{"formula": "zinc-blende ZnSe", "sg": "F-43m", "case": "vacancy of Se, net spin 1 μB at charge +1 and 0 μB at charge 0", "xc": "DD-r2SCAN", "remark": "one charge is never the lowest (negative U)", "mass-weighted structural difference ΔQ = (Σ m_i ΔR_i²)^½ between charge states +1 and 0 [amu^½ Å]": 12.81, "largest atomic displacement between the +1 and 0 charge states [Å]": 0.95}
{"formula": "HCOO on ruthenium(0001) with a chd precoverage of 1.9 per nm²", "case": "1.59 nm² cell, chd: 1,3-cyclohexadiene", "xc": "r2SCAN+rVV10//rev-vdW-DF2", "remark": "the same calculation in rev-vdW-DF2 missed its lab check on clean surfaces; the clean surface's cell may differ in width", "ΔE_ads relative to the clean surface (positive = weaker adsorption) [eV]": -0.11}
{"formula": "amorphous In-Ga oxide (In:Ga = 1:2)", "case": "H atom (neighbours Ga at 1.58 Å (which has 3 O), Ga at 2.13 Å (3 O); nearest O at 2.58 and 2.76 Å) at an O vacancy holding one H (charge 0; as H on metal; the missing O was bonded to 1 In and 2 Ga; nearest metals Ga at 1.8 Å, Ga at 1.9 Å, In at 2.5 Å, In at 3.3 Å and Ga at 3.4 Å)", "xc": "LAK on r2SCAN geometries", "remark": "a learned potential made the glass; this form is never the stable one in HSE06", "s-orbital spin population in the atom's PAW sphere [electrons]": 0.012}
{"formula": "CO* → C* + O* over Si-terminated NiSi₂(111) bearing 15.6 Si adatoms/nm²", "case": "surface cell area 1.15 nm²", "xc": "harmonic transition-state theory on rev-vdW-DF2", "remark": "this method missed its lab check on clean surfaces' barriers; the surface itself rearranges; an adsorbed state may be short-lived; the barrier may be too high, as the path starts above the reactants' lowest state", "log10 of the site-normalized backward rate constant in s⁻¹ at unit coverages, 300 °C": 2.7}
{"formula": "decomposition of surface-bound CH₃CH₂I to surface-bound CH₂CH₂I and H on Mo(110) with 5.3 coadsorbed Br atoms per nm²", "case": "surface cell area 1.12 nm²", "xc": "harmonic transition-state theory on RPBE//rev-vdW-DF2", "remark": "the layer rearranges into a higher form than its reference, and a lower one may exist; the saddle is mainly another motion than the bond's breaking; further bonds break past the saddle; the reactant is unbound in this method, so this means little", "log10 of the rate constant of the forward reaction in s⁻¹ at 200 °C": 6.8, "log10 of the rate constant of the forward reaction in s⁻¹ at 300 °C": 7.7, "log10 of the rate constant of the forward reaction in s⁻¹ at 400 °C": 8.4}
{"formula": "an O vacancy with added F near the interface of SiO2 on the polar faces of 4H-SiC", "case": "3.1 Å into the amorphous SiO2 from interface 1, the Si face, (0001), of 4H-SiC against SiO2", "xc": "HSE06 hybrid DFT", "remark": "one site in one model; this method missed its lab check", "isotropic part of the 29Si hyperfine tensor at the atom with the largest spin, charge state 0 [MHz]": -1034.3}
{"formula": "GaN(101̄0) with one NH₂ on each top Ga and one H on each top N", "case": "recoil ejection of NH2 from the surface, recoil group: whole NH₂, direction: outward normal, surface attachment: 1 N-Ga bond, depth of group's N below highest atom: 0.73 Å, cell: 0.99 nm², temperature: 0 K", "xc": "r2SCAN molecular dynamics", "remark": "not checked against measurements", "outward E_kin of NH₂ after escape (estimate for 4.192 eV recoil) [eV]": 0.14, "outward E_kin of NH₂ after escape (estimate for 5.711 eV recoil) [eV]": 1.72}
{"formula": "gas-phase dissociative electron attachment e⁻ + SbH2(NEt2) → SbH(NEt2)⁻ + H", "xc": "ωB97M-V//ωB97X-D3(BJ)", "remark": "not checked against measurements", "thermochemical threshold at 0 K [eV]": 1.49}
{"formula": "InGaZnO₄ in a low-density amorphous state at 5.24 g/cm³", "case": "O atom (bonded to 1 In, 1 Ga and 1 Zn; 3.87 Å from the defect) at interstitial H (charge -1; as a hydroxyl; nearest metals Zn at 2.5 Å, Zn at 2.6 Å, In at 2.8 Å, Ga at 2.9 Å and Zn at 3.1 Å)", "xc": "HSE06 on r2SCAN geometries", "remark": "such values missed their lab check; a learned potential made the glass; the structure isn't a minimum in HSE06; metals trap two of the electrons, and in HSE06 such forms are almost never as stable as charge +1", "oxygen-17 quadrupolar coupling C_Q [MHz]": 4.22}
{"formula": "the reaction Al(CH3CH(CH2)CH3)2(iPr-amd)* → Al(CH3CH(CH2)CH3)2* + iPr-amd* on Al/Cu-terminated η2-CuAl(001) (axes b < c < a)", "case": "iPr-amd: N,N'-diisopropylacetamidinate", "xc": "harmonic transition-state theory on RPBE//rev-vdW-DF2", "remark": "no saddle, as the path falls straight to the products", "log10 of the site-normalized backward rate constant in s⁻¹ at unit coverages, 300 °C": 1.2, "log10 of the reactive uptake coefficient per gas-surface collision at T = 300 °C": -20.9}
{"formula": "the aqueous cleavage of the Si-O bond of SiH3-OH by water (helped by H3PO4)", "case": "3 further explicit waters, etchant at 1 mol/L, associative path", "xc": "ωB97M-V/SMD//B3LYP-D4", "remark": "this method missed its lab check; the change with temperature is unreliable", "free energy of activation ΔG_act (80 °C, max. rise from reactants or any prior minimum) [kJ mol⁻¹]": 65.9, "decadic logarithm of the Eyring–Polanyi rate per bond in s⁻¹ at 80 °C with etchant at 1 mol dm⁻³": 3.1, "free energy of activation ΔG_act (160 °C, max. rise from reactants or any prior minimum) [kJ mol⁻¹]": 78.5, "decadic logarithm of the Eyring–Polanyi rate per bond in s⁻¹ at 160 °C with etchant at 1 mol dm⁻³": 3.5}
{"formula": "ferroelectric o-phase (Pca21) ZrO₂ (001) layer between two grounded W (110) contacts", "case": "8 cation planes thick, bcc W strained to fit the film, abrupt single-domain model, polarization counted from cubic fluorite, with 1 O removed for each outermost cation at its top interface, polarized away from the top interface", "xc": "r2SCAN+rVV10", "remark": "the same calculation in HSE06 missed its lab check", "φ_Bn at the interface where P points from the electrode into the film [eV]": 1.29, "electron barrier Φ_e at the interface with positive bound polarization charge [eV]": 1.92, "φ_Bp at the interface where P points from the electrode into the film [eV]": 3.13, "depth of the valence-band maximum below the electrode Fermi level (P toward the interface) [eV]": 2.50}
{"formula": "a-InGaZnO (In:Ga:Zn = 1:4:1)", "case": "In atom (bonded to 5 O and 1 H; to 5 O without the defect; 2.10 Å from the defect) at interstitial H (charge -1; as H on metal; nearest metals In at 1.9 Å, In at 2.1 Å, Ga at 2.8 Å, In at 3.0 Å and Ga at 3.0 Å)", "xc": "HSE06 on r2SCAN geometries", "remark": "such values missed their lab check, which had only other elements; a learned potential made the glass; usually not the lowest form at this charge", "C_Q (e²qQ/h) of ¹¹⁵In [MHz]": 127}
{"formula": "Si(111) with CH₃ chemisorbed on all top-layer Si atoms, one per atom", "case": "O atom (in HO2Ru; bonded to Ru) of reacted RuO4 (split into HORu (with H from the slab, on C) and 3 × O (on Si)), coverage 0.87 × 10¹⁴ cm⁻²", "xc": "PBEsol ΔSCF on r2SCAN+rVV10 geometries", "remark": "not checked against measurements; other products may be lower; less sure, as electrons probably drifted into a level that the hole pulls down", "O 1s binding energy minus that of O bonded to Ru in gaseous RuO₄ [eV]": -5.48}
{"formula": "reaction HF* → F* + H* on Si-terminated MnP-type RhSi(011) (axes b < a < c) precovered with 17.7 F per nm²", "case": "surface cell area 1.58 nm²", "xc": "rev-vdW-DF2", "remark": "this method missed its lab check on clean surfaces' barriers; the layer has a lower arrangement that the search missed; the surface itself rearranges; the layer rearranges into a lower form than its reference; may include a further rebuilding of the surface; the clean surface was searched harder than the layer; only an estimate, as no saddle converged; a reactant or product has no intact minimum", "transition-state energy relative to that on the clean surface, both referenced to the gas phase [eV]": 1.09}
{"formula": "monoclinic ZrO₂", "case": "Si-Ca pair (Si_Zr–Ca_Zr), charge -2, C1 symmetry, local vibrational mode: the 3rd highest of 3", "xc": "r2SCAN meta-GGA", "remark": "its lab check passed, but had no case like this; may lie within the host's longitudinal optical band", "Δω_harm (²⁸Si→³⁰Si at defect Si) [cm⁻¹]": -7.5}
{"formula": "cobalt silicide CoSi", "sg": "P2₁3", "case": "freestanding 0.76 nm (111) film, asymmetric 12-layer slab, Co-terminated top cut 0.71 Å above the underlying Si layer, ordered H adlayer of 3 atoms nm⁻² on top, 300 K, transport direction [101̄], atom-resolved by atomic-sphere projection", "xc": "r2SCAN meta-GGA", "remark": "magnetic here, unlike the bulk, perhaps spuriously; functionals differ widely on its moments; very sensitive to the Fermi level", "relative contribution of atomic layer 12 from the top (silicon) to the ballistic conductance [%]": 2.7}
{"formula": "monoclinic HfO₂", "case": "Y-Sn pair (Y_Hf–Sn_Hf), charge -1, atom: O with 1 Sn at 1.99 Å, 1 Hf at 2.08 Å and 1 Y at 2.19 Å, 2.0 Å from the defect", "xc": "r2SCAN ΔSCF", "remark": "such values missed their lab check", "O 1s core-level shift relative to the same site in the perfect crystal [eV]": -0.38, "O 1s core-level shift with respect to the site-averaged pristine bulk value [eV]": -0.63, "initial-state component of the oxygen 1s XPS chemical shift, referenced to the same crystallographic site in the defect-free host [eV]": -0.37, "screening contribution to the O 1s binding-energy shift with respect to the corresponding site in the pristine crystal [eV]": -0.01}
{"formula": "gaseous ZrCl3(NCO)", "case": "name: trichloro(isocyanato)zirconium", "xc": "binary-encounter-Bethe (BEB) theory on G0W0 levels//ωB97X-D3(BJ)", "remark": "not checked against measurements", "electron-impact total ionization cross section (TICS) at 100 eV [Å²]": 17.9, "electron-impact total ionization cross section (TICS) at 200 eV [Å²]": 14.3, "electron-impact total ionization cross section (TICS) at 500 eV [Å²]": 8.41, "electron-impact total ionization cross section (TICS) at 1000 eV [Å²]": 5.11}
{"formula": "the gas-phase protolysis Al(CH3)(NH2)Cl + NH3 → Al(NH2)2Cl + CH4", "xc": "transition-state theory with Eckart tunneling on PBE0-D3(BJ)//ωB97X-D3(BJ)", "remark": "the same calculation in ωB97M-V missed its lab check on rates", "log10 of the bimolecular rate constant in cm³/(molecule·s) at 100 °C (high-pressure limit)": -16.4, "log10 of the bimolecular rate constant in cm³/(molecule·s) at 200 °C (high-pressure limit)": -15.8, "log10 of the bimolecular rate constant in cm³/(molecule·s) at 300 °C (high-pressure limit)": -15.3, "log10 of the bimolecular rate constant in cm³/(molecule·s) at 400 °C (high-pressure limit)": -14.9}
{"formula": "Sc-doped polar orthorhombic HfO₂ (Pca2₁) with Sc on 6.25% of cation sites and charge-compensating vacancies on 1.56% of O sites", "case": "lattice-matched to the polar phase's (111) plane under +3% biaxial strain, own minimum-energy orientation, cation disorder from a single Hf₃₀Sc₂O₆₃ SQS", "xc": "r2SCAN+rVV10", "volume per cation [Å^3]": 34.25, "σ_∥ (mean in-plane stress, tensile positive) [GPa]": 8.6}
{"formula": "C2 adsorbed on Al/Cu-terminated θ-CuAl₂(101)", "xc": "rev-vdW-DF2", "remark": "this method missed its lab check; the surface itself rearranges", "formation energy referenced to gas-phase CH₄ and H₂ [eV]": 4.19}
{"formula": "gas-phase dissociative ionization e⁻ + HNsBu2 → NsBu2 + H⁺ + 2 e⁻", "case": "parent molecule: di-sec-butylamine", "xc": "CCSD(T)//ωB97X-D3(BJ)", "thermochemical threshold at 0 K [eV]": 17.52}
{"formula": "non-crystalline SiBCN with 8 atom % H (represented by Si₂₈B₂₄N₅₄C₈H₁₀)", "case": "reaction B-C + CH3OH → B-OCH3 + H-C of one molecule with one B-C bond, via the lowest-energy TS located among the bonds studied", "xc": "r2SCAN on r2SCAN+rVV10 geometries", "remark": "barely checked against measurements; the glass is a bond-switching model; this glass's gap and easiest reactions may be those of defects; probably about 0.2 eV too low, to judge by coupled cluster on molecules; the molecule may have easier ways to react", "barrier height from the molecule's lowest-energy configuration adjacent to the bond [eV]": 1.54}